amorphous phase of In-Ga-Zn-O with 1:3:2 cation stoichiometry, Zn atom (bonded to 4 O; 2.91 Å from the defect) at interstitial H (charge +1; as a hydroxyl; nearest metals Zn at 2.4 Å, In at 2.5 Å, In at 2.8 Å, Ga at 2.9 Å and Zn at 2.9 Å) | r²SCAN (remark: such values missed their lab check; a learned potential made the glass) | quadrupole coupling C_Q of ⁶⁷Zn: 18.9 MHz | field-gradient asymmetry η: 0.46
amorphous InGaZnO4, Zn atom (neighbours O at 1.90, 1.91 and 2.12 Å; H at 1.63 Å; nearest metal Ga at 3.00 Å; 1.63 Å from the defect) at an O vacancy holding two H (charge 0; as two H on metals; the missing O was bonded to 2 Ga and 1 Zn; nearest metals Ga at 1.7 Å, Ga at 1.9 Å, Zn at 2.0 Å, Zn at 3.8 Å and In at 3.9 Å) | LAK on r2SCAN geometries (remark: such values missed their lab check; a learned potential made the glass) | quadrupole coupling C_Q of ⁶⁷Zn: 31.5 MHz | field-gradient asymmetry η: 0.59
amorphous phase of In-Ga-Zn-O with 4:2:3 cation stoichiometry, Zn atom (bonded to 4 O; 3.83 Å from the defect) at an O vacancy holding one H (charge -1; as H on metal; the missing O was bonded to 2 In and 2 Zn; nearest metals Zn at 1.8 Å, Zn at 1.9 Å, In at 2.1 Å, In at 2.5 Å and Zn at 3.6 Å) | r²SCAN (remark: such values missed their lab check; a learned potential made the glass; it may ionize in a larger cell; metals trap two of the electrons, and in HSE06 such forms are almost never as stable as charge +1) | quadrupole coupling C_Q of ⁶⁷Zn: 34.4 MHz | field-gradient asymmetry η: 0.49
amorphous phase of In-Ga-Zn-O with 3:1:2 cation stoichiometry, Zn atom (bonded to 5 O; to 4 O without the defect; 3.39 Å from the defect) at interstitial H (charge -1; as a hydroxyl; nearest metals Zn at 2.5 Å, Ga at 2.6 Å, Zn at 2.6 Å, Zn at 2.6 Å and In at 2.7 Å) | r²SCAN (remark: such values missed their lab check; a learned potential made the glass; it may ionize in a larger cell; metals trap two of the electrons, and in HSE06 such forms are almost never as stable as charge +1; includes a lasting rearrangement of the glass) | quadrupole coupling C_Q of ⁶⁷Zn: 30.4 MHz | field-gradient asymmetry η: 0.36
a-In-Zn-O (cation ratio In:Zn = 1:3), Zn atom (bonded to 4 O; 3.12 Å from the defect) at an O vacancy holding one H (charge +1; as H on metal; the missing O was bonded to 2 In and 2 Zn; nearest metals In at 2.1 Å, Zn at 2.2 Å, In at 2.5 Å, Zn at 2.7 Å and Zn at 2.7 Å) | HSE06 on r2SCAN geometries (remark: such values missed their lab check; a learned potential made the glass; the sign means little, as η is near 1) | quadrupole coupling C_Q of ⁶⁷Zn: 19.6 MHz
amorphous In-Ga-Zn oxide (In:Ga:Zn = 1:1:2), Zn atom (bonded to 5 O at 2.01 to 2.18 Å), defect-free, quenched sample 6 | LAK on r2SCAN geometries (remark: such values missed their lab check; a learned potential made the glass) | quadrupole coupling C_Q of ⁶⁷Zn: -10.0 MHz
amorphous In-Ga-Zn oxide (In:Ga:Zn = 2:1:2), Zn atom (bonded to 3 O; to 4 O without the defect; 2.66 Å from the defect) at an O vacancy (charge +2; the missing O was bonded to 1 In and 3 Zn; nearest metals Zn at 1.8 Å, Zn at 2.7 Å, In at 3.1 Å, Zn at 3.5 Å and Ga at 3.6 Å) | LAK on r2SCAN geometries (remark: such values missed their lab check; a learned potential made the glass; includes a lasting rearrangement of the glass) | quadrupole coupling C_Q of ⁶⁷Zn: 48.0 MHz
amorphous phase of In-Ga-Zn-O with 5:1:3 cation stoichiometry, Zn atom (bonded to 4 O; 3.64 Å from the defect) at interstitial H (charge -1; as H on metal; nearest metals Zn at 1.7 Å, In at 2.0 Å, In at 3.0 Å, Zn at 3.1 Å and In at 3.5 Å) | LAK on r2SCAN geometries (remark: such values missed their lab check; a learned potential made the glass; usually not the lowest form at this charge) | quadrupole coupling C_Q of ⁶⁷Zn: 28.2 MHz
a-In-Zn-O (cation ratio In:Zn = 1:2), Zn atom (bonded to 5 O; 2.82 Å from the defect) at interstitial H (charge -1; as H on metal; nearest metals Zn at 1.6 Å, In at 2.3 Å, In at 2.5 Å, Zn at 2.8 Å and In at 3.1 Å) | r²SCAN (remark: such values missed their lab check; a learned potential made the glass; the structure isn't a minimum in HSE06; usually not the lowest form at this charge; includes a lasting rearrangement of the glass) | quadrupole coupling C_Q of ⁶⁷Zn: 13.2 MHz | field-gradient asymmetry η: 0.77
a-Ga-Zn-O (cation ratio Ga:Zn = 1:1), Zn atom (bonded to 4 O at 1.90 to 2.08 Å), pristine, quenched model 2 | LAK on r2SCAN geometries (remark: such values missed their lab check; a learned potential made the glass; the sign means little, as η is near 1) | quadrupole coupling C_Q of ⁶⁷Zn: -24.0 MHz
amorphous phase of In-Ga-Zn-O with 1:1:4 cation stoichiometry, Zn atom (bonded to 5 O at 1.96 to 2.44 Å), pristine, quenched model 2 | HSE06 on r2SCAN geometries (remark: such values missed their lab check; a learned potential made the glass) | quadrupole coupling C_Q of ⁶⁷Zn: 25.5 MHz
amorphous phase of In-Ga-Zn-O with 1:3:6 cation stoichiometry, Zn atom (bonded to 4 O at 1.92 to 2.17 Å), pristine, quenched model 3 | LAK on r2SCAN geometries (remark: such values missed their lab check; a learned potential made the glass) | quadrupole coupling C_Q of ⁶⁷Zn: 30.4 MHz
amorphous phase of In-Ga-Zn-O with 5:1:6 cation stoichiometry, Zn atom (bonded to 4 O at 1.86 to 2.19 Å), pristine, quenched model 1 | LAK on r2SCAN geometries (remark: such values missed their lab check; a learned potential made the glass) | quadrupole coupling C_Q of ⁶⁷Zn: 37.4 MHz
amorphous phase of In-Ga-Zn-O with 2:2:1 cation stoichiometry, Zn atom (bonded to 4 O at 1.92 to 2.03 Å), pristine, quenched model 8 | HSE06 on r2SCAN geometries (remark: such values missed their lab check; a learned potential made the glass) | quadrupole coupling C_Q of ⁶⁷Zn: 16.1 MHz
amorphous phase of In-Ga-Zn-O with 2:1:3 cation stoichiometry, Zn atom (bonded to 4 O at 1.96 to 2.05 Å) (the lower in coupling of 2 such), pristine, quenched model 2 | r2SCAN with semicore states (remark: such values missed their lab check; a learned potential made the glass) | quadrupole coupling C_Q of ⁶⁷Zn: -19.3 MHz
amorphous In-Ga-Zn oxide (In:Ga:Zn = 3:2:1), Zn atom (bonded to 4 O; 3.77 Å from the defect) at interstitial H (charge -1; as H on metal; nearest metals In at 1.7 Å, In at 2.0 Å, Ga at 2.6 Å, Ga at 2.7 Å and Ga at 3.5 Å) | r²SCAN (remark: such values missed their lab check; a learned potential made the glass; usually not the lowest form at this charge) | quadrupole coupling C_Q of ⁶⁷Zn: 23.7 MHz | field-gradient asymmetry η: 0.58
amorphous phase of In-Ga-Zn-O with 3:1:1 cation stoichiometry, Zn atom (bonded to 4 O at 1.91 to 2.11 Å), pristine, quenched model 4 | HSE06 on r2SCAN geometries (remark: such values missed their lab check; a learned potential made the glass; the sign means little, as η is near 1) | quadrupole coupling C_Q of ⁶⁷Zn: 17.6 MHz
a-In-Zn-O (cation ratio In:Zn = 1:5), Zn atom (bonded to 4 O; 3.53 Å from the defect) at an O vacancy (charge 0; the missing O was bonded to 1 In and 3 Zn; nearest metals Zn at 1.6 Å, Zn at 1.7 Å, In at 2.2 Å, Zn at 2.6 Å and Zn at 3.1 Å) | HSE06 on r2SCAN geometries (remark: such values missed their lab check; a learned potential made the glass) | quadrupole coupling C_Q of ⁶⁷Zn: 15.0 MHz
amorphous phase of In-Ga-Zn-O with 1:2:1 cation stoichiometry, Zn atom (bonded to 4 O at 1.89 to 2.00 Å), pristine, quenched model 2 | LAK on r2SCAN geometries (remark: such values missed their lab check; a learned potential made the glass; the sign means little, as η is near 1) | quadrupole coupling C_Q of ⁶⁷Zn: -12.1 MHz
amorphous In-Ga-Zn oxide (In:Ga:Zn = 2:1:1), Zn atom (bonded to 4 O; 3.22 Å from the defect) at an O vacancy holding two H (charge 0; as two H on metals; the missing O was bonded to 2 In and 2 Zn; nearest metals Zn at 2.0 Å, In at 2.1 Å, In at 2.2 Å, Zn at 2.5 Å and Zn at 3.4 Å) | LAK on r2SCAN geometries (remark: such values missed their lab check; a learned potential made the glass) | quadrupole coupling C_Q of ⁶⁷Zn: 15.1 MHz